When the elementary step CH₂NH₂(ad) → CH₂(ad) + NH₂(ad) on HfSi(210) terminated by Si atoms (axis order b < c < a) is calculated with RPBE//rev-vdW-DF2 (remark: not checked against measurements), the ΔE_rxn (species adsorbed separately) is -0.61 eV. When the gas-phase reaction Ru(thd)2(CO)2 → Ru(thd)(CO)2 + thd (thd: 2,2,6,6-tetramethyl-3,5-heptanedionato) is calculated with ωB97M-V//PBE0-D3(BJ) (remark: not checked against measurements), the ΔH_diss(298 K) of the bond is 332.5 kJ mol⁻¹, the ΔrG (298 K, 1 bar) is 258 kJ mol⁻¹, the ΔrG (500 K, 1 bar) is 206 kJ mol⁻¹ and the ΔrG (700 K, 1 bar) is 154 kJ mol⁻¹. When an O atom (of a hydroxyl; neighbours Ga at 1.94 Å (which has 4 O), Zn at 2.05 Å (4 O), Zn at 2.21 Å (5 O); H at 0.998 Å; 1.0 Å from the defect) at interstitial H (charge +1; as a hydroxyl; nearest metals Ga at 2.4 Å, Zn at 2.5 Å, Zn at 2.6 Å, Zn at 2.8 Å and Ga at 2.9 Å) in a-In–Ga–Zn–O with cation ratio In:Ga:Zn = 1:1:2 is calculated with LAK with a full core hole on r2SCAN geometries (remark: such values missed their lab check; a learned potential made the glass), the O K-edge XANES onset shift (same atom, with defect minus without) is 2.19 eV and the O K-edge XAS spectral centroid relative to that of the same atom in the absence of the defect is 1.06 eV. We ran r2SCAN+rVV10//rev-vdW-DF2 on solid W(C4H7)(C5H5)(CO)2 (C4H7 has SMILES C=C([CH2-])C) (hypothetical P21/c molecular crystal with 4 formula units in the primitive cell, packing taken from the Cr analog) (remark: the same calculation in rev-vdW-DF2 missed its lab check on differences between like compounds) and found that its vibrationless sublimation energy Δ_subE at 0 K is 111.6 kJ mol⁻¹ and its ΔH_subl at 298 K (est., static energy less 2RT) is 106.6 kJ mol⁻¹. We ran r2SCAN+rVV10 on the reaction Co* + HCOOH(g) → Co(HCOO)(g) + 0.5 H2(g) at the added Co atom (originally bonded to 3 Co) on adatom-bearing Co(0001) (1.31 nm² surface cell) (remark: not checked against measurements) and found that its overall reaction energy per atom removed is 2.75 eV. When a Ga atom (bonded to 4 O; 3.39 Å from the defect) at an O vacancy holding one H (charge -1; as H on metal; the missing O was bonded to 2 In and 2 Zn; nearest metals Zn at 1.6 Å, Zn at 2.2 Å, In at 2.3 Å, In at 2.6 Å and Zn at 3.1 Å) in amorphous InGaZnO₄ is calculated with r²SCAN (remark: such values missed their lab check; a learned potential made the glass; it may ionize in a larger cell; metals trap two of the electrons, and in HSE06 such forms are almost never as stable as charge +1; includes a lasting rearrangement of the glass; the sign means little, as η is near 1), the NQCC C_Q for Ga-71 is -7.1 MHz and the electric-field-gradient (EFG) asymmetry η is 0.90. We ran r2SCAN+rVV10 on an anatase cell of 8 TiO₂ units in which lutetium replaces 2 of the titanium atoms and 1 oxygen atom is missing (stress-free P1 structure, lowest-energy arrangement identified, parent anatase axes, a ≤ b) (remark: not checked against measurements; the anatase cell is probably only metastable; the anatase cell is partly reconstructed) and found that its lattice constant a is 3.528 angstrom, its lattice parameter b is 3.709 angstrom, its unit-cell edge length c is 10.522 angstrom, its formula unit volume Vfu is 34.28 Å^3 and its largest deviation of α, β or γ from 90° is 4.1 °. We ran r2SCAN+rVV10 on rescaled rev-vdW-DF2 geometries on Ta in place of one Mo atom 2.4 Å below the Si-terminated Mo3Si(110) surface (remark: the same calculation in rev-vdW-DF2 missed its lab check on pure metals) and found that its formation energy of substitutional Ta on the Mo site (referenced to the elemental solids) is -0.13 eV and its segregation energy ΔE_seg referenced to a like site 4.1 Å beneath the surface (negative values favour this site) is 0.08 eV. When Al3Ir (P63/mmc) is calculated with r2SCAN + SOC (remark: not checked against measurements; the lattice has imaginary phonons at 295 K in one or more functionals), the AFS (sum of spin-up and spin-down) is 10.9 Å⁻², the average carrier speed at the Fermi level is 6.16 ×10⁵ m/s and the g(EF), electronic density of states per atom at the Fermi level is 0.233 states/(eV atom). We ran HISS on a missing Hf atom in monoclinic hafnia (spin-polarized, total moment 1 μB at charge state -3 and 0 μB at charge state -4) (remark: one charge is never the lowest (negative U); such values missed their lab check) and found that its emission linewidth at 0 K for electron capture by the -3 charge state is 0.61 eV. We ran PBEsol on r2SCAN+rVV10 geometries on the Pt(111)/wz-Al₀.₆₇Sc₀.₃₃N(0001)/Pt(111) heterostructure under short-circuit conditions (10 cation monolayers, chemically ordered with zigzag rows of the minor cation, single-domain state, abrupt contacts to fcc Pt strained onto the film) (remark: the same calculation in r2SCAN+rVV10 missed its lab check; includes any change in the interface's bonding) and found that its change in the interfacial barrier EC − EF on ferroelectric switching (P away from minus toward the electrode) is -0.30 eV. When Nd-doped wurtzite GaN with Nd on 8.33% of cation sites (zero pressure, one Ga₄₄Nd₄N₄₈ SQS, single-domain state) is calculated with r²SCAN (remark: not checked against measurements), the stress-form piezoelectric constant (e33) is 0.90 C m⁻², the stress-form piezoelectric constant (e31) is -0.44 C m⁻², the stress-form piezoelectric constant (e15) is -0.30 C m⁻² and the piezoelectric modulus e31,f of a laterally clamped film is -0.72 C m⁻². When Ca-doped, O-deficient tetragonal Hf₀.₅Zr₀.₅O₂ (P42/nmc) with Ca on 3.12% of cation sites and compensating vacancies on 1.56% of O sites (in-plane cell vectors of the polar phase's (111) plane scaled by -3% biaxial strain, own orientation of lowest energy, one special quasi-random Zr₁₆Hf₁₅CaO₆₃ cell) is calculated with r2SCAN+rVV10 (remark: the tetragonal cell is distorted, and is tetragonal only on average), the ρ is 7.864 g/cm3 and the effective polar phonon frequency is 303 cm⁻¹. When the band of the bend of NH bonded to two Si (mixed with the antisymmetric Si-N stretch of NH bonded to two Si; 4 modes per cell) on amorphous Si₂N₂O surface terminated with 1.7 NH₂, 3.4 OH and 3.4 NH groups per nm² (cell area 1.2 nm²) is calculated with r2SCAN+rVV10 (remark: such values missed their lab check in r2SCAN+rVV10; one small patch, and a learned potential made the glass), the lowest harmonic frequency in the band is 1118 cm⁻¹ and the upper end of the band's harmonic frequency range is 1173 cm⁻¹. When a N interstitial defect in zincite (zinc(II) oxide) (spin-polarized, total moment 0 μB at charge state +3 and 1 μB at charge state +2) is calculated with HSE06 + one-dimensional multiphonon theory (remark: the same atoms are lower as another defect; one charge is never the lowest (negative U); the carrier changes its orbital on the way; from an extrapolated curve; other routes probably dominate; such values missed their lab check badly, and real capture can be far faster), the direct multiphonon electron capture cross-section at 300 K, charge state +3 is 1.1e-16 cm², the direct multiphonon electron capture cross-section at 150 K, charge state +3 is 2e-16 cm², the direct multiphonon electron capture cross-section at 450 K, charge state +3 is 7.2e-17 cm², the direct multiphonon rate coefficient for electron capture at T = 300 K into the defect with initial charge q = +3 is 2.6e-09 cm³/s and the Ea of the electron capture cross section around 300 K, defect initially in charge state +3 is -0.02 eV. When an isolated pair of neutral Mn and W atoms (lowest electronic state found, the interaction energy over the bare nuclei's repulsion) is calculated with scalar-relativistic r2SCAN (remark: not checked against measurements; lacks spin-orbit coupling, which matters here), the ratio of the interatomic potential to the unscreened nuclear Coulomb repulsion at 1.6 Å is 0.000112, the ratio of the interatomic potential to the unscreened nuclear Coulomb repulsion at 1.8 Å is -4.04e-05 and the ratio of the interatomic potential to the unscreened nuclear Coulomb repulsion at 2 Å is -0.000101.